Simulation summary

Calculations on a Ru-on-Be substitution in wurtzite beryllium oxide (P63mc, hexagonal) with DD-RSH-CAM (remark: less sure for a partly filled d or f shell; the host's gap may be too wide) yield a transition level ε(4−/3−) measured from the VBM of 10.23 eV and a transition level ε(4−/3−) measured down from the CBM of 1.44 eV. With HISS, we obtain for the complex formed by a Be-on-Al substitution and the Al vacancy in wurtzite aluminum nitride (μ_tot(q = 0) = 0 μB, μ_tot(q = -1) = 1 μB) (remark: the spin is unsure; may be a broken-symmetry spin state; this method missed its lab check) a transition level ε(−/0) measured from the VBM of 2.12 eV and a transition level ε(−/0) measured down from the CBM of 4.50 eV. Calculations on a C-on-Sb substitution in tellurantimony (antimony(III) telluride) with r2SCAN+rVV10 with HSE06 band edges (remark: an unsure finite-size correction; spin-orbit coupling matters here, and is left out; a charge may not be stable; this method missed its lab check) yield a transition level ε(0/+) measured from the VBM of 0.10 eV, a transition level ε(0/+) measured down from the CBM of 0.33 eV, a transition level ε(−/0) measured from the VBM of 0.23 eV and a transition level ε(−/0) measured down from the CBM of 0.20 eV. Calculations on substitutional La on the Pt site in freestanding 1T-PtSe2 monolayer with HSE06 (remark: such values missed their lab check) yield a transition level ε(0/+) measured from the VBM of 0.13 eV, a transition level ε(0/+) measured down from the CBM of 1.85 eV, a vacuum-aligned ε(+1/0) of -6.00 eV, a transition level ε(−/0) measured from the VBM of 0.89 eV, a transition level ε(−/0) measured down from the CBM of 1.09 eV and a vacuum-aligned ε(0/-1) of -5.25 eV. Calculations on an additional nickel atom in the amorphous Si3N4 matrix (mean of per-cell minimum-energy sites) with r2SCAN+rVV10 on r2SCAN geometries (remark: not checked against measurements; a learned potential made the glass; the guest binds to a flaw of the glass in some cells) yield a transition level ε(+/2+) measured from the VBM of 0.54 eV and a transition level ε(0/+) measured from the VBM of 1.36 eV. With rev-vdW-DF2, we obtain for Mo-site Pt in free-standing 2H-MoSe2 single layer (remark: such values missed their lab check) a transition level ε(−/0) measured from the VBM of 0.98 eV, a transition level ε(−/0) measured down from the CBM of 0.51 eV, a vacuum-aligned ε(0/-1) of -4.55 eV, a transition level ε(2−/−) measured from the VBM of 1.89 eV, a transition level ε(2−/−) measured down from the CBM of -0.40 eV and a vacuum-aligned ε(-1/-2) of -3.64 eV. Calculations on an interstitial Ag atom in beta-silicon nitride (ground-state configuration in each charge state) with DD-r2SCAN (remark: not checked against measurements) yield a transition level ε(−/0) measured from the VBM of 5.41 eV, a pressure dependence of the (0/-1) level above E_V, d(E_T − E_V)/dP of 2 meV/GPa and a d(E_C − E_T)/dp, 0/-1 level of 12 meV/GPa. Calculations on an interstitial Ti atom in disilicon dinitride oxide (Cmc21, orthorhombic) with r2SCAN with HSE06 band edges (remark: a lower state may be missing; less sure for a partly filled d or f shell; the host's gap may be too narrow; the guest may have taken a host atom's site) yield a transition level ε(2−/−) measured from the VBM of 5.34 eV and a transition level ε(2−/−) measured down from the CBM of 1.27 eV. With r2SCAN+rVV10 with HSE06 band edges + a hydrogenic model with r2SCAN's band mass, we obtain for an interstitial B atom in ordered In0.75Al0.25As (P-43m, cubic) (alloy with an ordered atomic arrangement) (remark: a lower state may be missing; spin-orbit coupling matters here, and is left out) a transition level ε(0/+) measured from the VBM of 1.03 eV and a transition level ε(0/+) measured down from the CBM of 0.00 eV. Calculations on a C-on-O substitution in zirconium dioxide (P42/nmc, tetragonal) with HSE06 (remark: an unsure finite-size correction; the host's gap may be too narrow) yield a transition level ε(2−/6+) measured from the VBM of 3.47 eV and a transition level ε(2−/6+) measured down from the CBM of 2.27 eV. With HSE06, we obtain for a W-on-Ga substitution in β-gallium(III) oxide (C2/m, monoclinic) (6-fold O-coordinated Ga site, mean distance 2.00 Å, total magnetic moment 2 μB for q = +1 and 3 μB for q = 0) a transition level ε(0/+) measured from the VBM of 4.03 eV and a transition level ε(0/+) measured down from the CBM of 0.18 eV. With r2SCAN, we obtain for the complex formed by the B vacancy and an interstitial H atom in zinc-blende boron arsenide (ground-state configuration in each charge state) (remark: not checked against measurements) a transition level ε(−/0) measured from the VBM of 0.38 eV, a pressure dependence of the (0/-1) level above E_V, d(E_T − E_V)/dP of -14 meV/GPa and a d(E_C − E_T)/dp, 0/-1 level of 7 meV/GPa. With r2SCAN, we obtain for an Ir-on-In substitution in ZB indium phosphide (μ_tot(q = +1) = 1 μB, μ_tot(q = 0) = 2 μB) (remark: the spin is unsure; this method missed its lab check) a transition level ε(0/+) measured from the VBM of 0.57 eV and a transition level ε(0/+) measured down from the CBM of 0.46 eV. With G0W0 from r2SCAN + r2SCAN+rVV10 relaxation energies, we obtain for Mg on Mo's site in 3R-MoS2 (R3m) (remark: a lower state may be missing; a doubtful quasiparticle; not converged with the cell's size; not checked against measurements) a transition level ε(2−/−) measured from the VBM of 0.82 eV. With r2SCAN with HSE06 band edges + a polaron self-interaction correction, we obtain for a La-on-Hf substitution in monoclinic hafnia (P21/c, monoclinic) (remark: less sure for a partly filled d or f shell; a charge may not be stable; the host's gap may be too narrow; this method missed its lab check) a transition level ε(0/+) measured from the VBM of 0.68 eV, a transition level ε(0/+) measured down from the CBM of 5.00 eV, a transition level ε(−/0) measured from the VBM of 0.79 eV and a transition level ε(−/0) measured down from the CBM of 4.89 eV. Calculations on an interstitial H atom in diamond-cubic germanium (Fd-3m, cubic) (μ_tot(q = +1) = 0 μB, μ_tot(q = 0) = 1 μB) with HSE06 (remark: one charge is never the lowest (negative U)) yield a transition level ε(0/+) measured from the VBM of 0.70 eV and a transition level ε(0/+) measured down from the CBM of 0.10 eV.